Simulation summary

According to DFT (r2SCAN), SrBeSbH (P3m1) has a density of 4.74 g/cm³, an energy above competing phases of -89 meV/atom and a cohesive energy of 3.34 eV/atom.

At the DFT (r2SCAN) level, Fe6Ga2B (P-62m) shows a bulk modulus of 161 GPa.

At the the Bethe-Salpeter equation (on r2SCAN's bands) level, BaLu2O4 (Cmcm) (gap: HSE06) shows a binding energy of the lowest singlet exciton by the Bethe-Salpeter equation of 0.461 eV and a separation of the lowest singlet from the first that isn't dark of 268 meV.

At the DFT (r2SCAN) level, YCr4C4 (P42/nmc) shows a density of 6.13 g/cm³, an energy above competing phases of 326 meV/atom, a cohesive energy of 5.25 eV/atom and a states at Fermi level of 0.32 per eV per atom.

At the DFT (r2SCAN) level, the (331) surface of LiPt2Be (Fm-3m) shows a work function of 4.04 eV.

According to DFT (r2SCAN), BaYSc4Te8 (P2/m) has a volume of 33.1 Å³/atom.

According to r2SCAN+rVV10, the (201) surface of TaOI3 (P21/m) has a surface energy of 0.12 J/m2.

According to DFT (r2SCAN), Ni18ZnGa11Al6 (P-62m) has a net moment of 0.00 μB/atom.

According to the study of a defect (r2SCAN, against HSE06's band edges), the Cl interstitial in RaSi5PN9 (Cc) has a defect's formation energy in mid-gap, under the growth that favours it of 5.92 eV and a mid-gap cost of interstitial Cl from its element of 2.79 eV.

According to DFT (r2SCAN), ordered Ni2Sn0.5Ge0.5 (P21/m) has a volume of 12.7 Å³/atom.

At the r2SCAN+U level, Ni12FeO13 (I4/m) shows an energy of formation of -1.24 eV/atom.

According to DFT (r2SCAN), LuSb3O9 (P21/m) has a bulk modulus of 159 GPa.

According to DFT (r2SCAN), the (101) face of Cu6Al19Se32 (P-4) has a surface energy of 0.58 J/m2.

According to r2SCAN+rVV10, Cs2Cu4Te9 (R3) has a calculated least direct gap of 0.98 eV.

According to r2SCAN+rVV10, the (1-20) face of Cd2Be3Se4S (P1) has a surface energy of 0.56 J/m2.

At the DFT (r2SCAN) level, CsNa2SrPt6B2 (P6/mmm) shows a shear modulus of 39 GPa and a Young's modulus of 100 GPa.

According to DFT (r2SCAN), La3CuSiTe7 (P63) has a volume of 31.8 Å³/atom.

At the DFT (r2SCAN) level, G-phase MnAl12 shows a density of 3.03 g/cm³, an energy above competing phases of 3 meV/atom, a cohesive energy of 3.63 eV/atom and a states at Fermi level of 0.29 per eV per atom.

At the r2SCAN+rVV10 level, In2GaAl14Sb17 (Cm) shows a calculated band gap of 0.98 eV.

According to DFT (r2SCAN), the (010) face of BiAuO2 (C2/c) has an ionization energy of 3.57 eV.

According to DFT (PBEsol), the (010) face of TiWN3 (Cmcm) has a surface energy of 1.21 J/m2.

At the hybrid DFT (HSE06) level, Sr4Ca6(O2)(PO4)6 (P-3) shows a calculated band gap of 4.87 eV.

At the r2SCAN+U level, Lu2MoO6 (P321) shows an energy of formation of -3.10 eV/atom.

At the r2SCAN+rVV10 level, Zn3SiP2Br4 (P-4m2) shows an energy of formation of -0.74 eV/atom.